Task: estimate the B3LYP-D4/C-PCM result for the third transition state in the aqueous cleavage of the Si-O bond of Si(OH)3-OGa(OH)2(H2O) (a cluster model of a silicate of Ga) by HF with H3O⁺ (3 further explicit waters, etchant at 1 mol/L, its parts already together, associative path; at this point: H transfer).
Answer: Si–O_LG distance (LG: leaving group) 1.680 angstrom and imaginary-mode frequency ν_i (magnitude) 502 1/cm

Q: What does B3LYP-D4/C-PCM give for the first transition state in the aqueous cleavage of the Si-O bond of Si(CH3)(OH)2-OH (a cluster model of a low-k organosilicate) by water (helped by H3PO4) (3 further explicit waters, etchant at 1 mol/L, associative path; at this point: Si-O forms and 2 H transfers)?
A: The Si–O_LG distance (LG: leaving group) is 1.782 angstrom, the imaginary-mode frequency ν_i (magnitude) is 337 1/cm, the bond-forming Si–O distance is 2.247 angstrom and the angle between the forming bond and the leaving-group bond is 175 degrees.

Q: What does B3LYP-D4/C-PCM give for the first transition state in the aqueous cleavage of the Si-O bond of Si(OH)F2-OH by H2PO4⁻ (3 further explicit waters, etchant at 1 mol/L, associative path; at this point: Si-O forms)?
A: The Si–O_LG distance (LG: leaving group) is 1.637 angstrom, the imaginary-mode frequency ν_i (magnitude) is 123 1/cm, the bond-forming Si–O distance is 2.284 angstrom and the angle between the forming bond and the leaving-group bond is 82 degrees.

Q: What does B3LYP-D4/C-PCM give for transition state 1 of aqueous acid hydrolysis by H3O⁺ cleaving the Si-O bond of Si(GeH3)3-OH, modelling SiGe (3 further explicit waters, etchant at 1 mol/L, associative path; at this point: Si-O forms and H transfer)?
A: The Si–O_LG distance (LG: leaving group) is 1.832 angstrom, the imaginary-mode frequency ν_i (magnitude) is 60 1/cm, the bond-forming Si–O distance is 2.493 angstrom and the angle between the forming bond and the leaving-group bond is 176 degrees.

Q: What does B3LYP-D4/C-PCM give for the first intermediate in the aqueous cleavage of the Si-O bond of SiF3-OGa(OH)2(H2O) (a cluster model of a silicate of Ga) by HF2⁻ (3 further explicit waters, etchant at 1 mol/L, associative path; at this point: adduct)?
A: The Si–O_LG distance (LG: leaving group) is 1.627 angstrom.

Task: estimate the B3LYP-D4/C-PCM result for the second transition state in the aqueous cleavage of the Si-O bond of SiF3-OSi(OH)3 (a cluster model of SiO2) by acetic acid (3 further explicit waters, etchant at 1 mol/L, associative path; at this point: Si-O forms).
Answer: Si–O_LG distance (LG: leaving group) 1.643 angstrom, imaginary-mode frequency ν_i (magnitude) 83 1/cm, bond-forming Si–O distance 2.611 angstrom and angle between the forming bond and the leaving-group bond 77 degrees